With DFT (r2SCAN), we obtain for a (112̄0) slab of In₃Li₈ in R3̄m, rhombohedral a WF of 3.57 eV.